{"formula": "single-silanol-terminated (101) surface of α-cristobalite SiO2 with a hydroxyl density of 4.9 nm⁻²", "case": "etch step (*NH)Si(CH3)3 + HF(g) + H2O(g) → *NH2 + H2O(g) + SiF(CH3)3(g) (HF breaking the last Si-N back bond, with H2O as the proton's relay), 1.63 nm² cell", "xc": "HSE06-D3(BJ)//r2SCAN+rVV10 with a CCSD(T) cluster correction", "remark": "not checked against measurements; a proton is already shared or passed in the adsorbed state", "co-adsorption energy of both molecules before reaction (negative if bound) [eV]": -1.32}
{"formula": "β-Si3N4(0001) with a mixed termination of 6.0 NH2 nm⁻² and 6.0 NH nm⁻²", "case": "etch step (*N)2(*NH)Si(CH3) + HF(g) + H2O(g) → (*N)2SiF(CH3)···*NH2 + H2O(g) (HF adding across the Si-N back bond (to *NH), with H2O as the proton's relay), 1.50 nm² cell", "xc": "HSE06-D3(BJ)//r2SCAN+rVV10", "remark": "not checked against measurements; a proton is already shared or passed in the adsorbed state", "co-adsorption energy of both molecules before reaction (negative if bound) [eV]": -1.28}